* SiO2/Si(111) stack, interstitial H (charge -1; 6.0 Å into the amorphous SiO2 from the interface; nearest its centre are H at 0.0 Å, Si at 1.5 Å and O at 2.2 Å) in a stack: PBEsol on HSE06 geometries (remark: atoms' shifts narrowly missed their lab check; one small model of the interface) initial-state Si 2p binding-energy shift caused by the defect (one atom 1.5 Å from the defect's centre) -1.61 eV, initial-state O 1s binding-energy shift caused by the defect (one atom 2.2 Å from the defect's centre) -2.21 eV, initial-state O 1s binding-energy shift caused by the defect (one atom 2.3 Å from the defect's centre) -1.98 eV, initial-state Si 2p binding-energy shift caused by the defect (one atom 2.5 Å from the defect's centre) -1.09 eV, initial-state O 1s binding-energy shift caused by the defect (one atom 2.6 Å from the defect's centre, the lower in value of 2 sorts there) -1.27 eV, initial-state O 1s binding-energy shift caused by the defect (one atom 2.6 Å from the defect's centre, the higher in value of 2 sorts there) -0.73 eV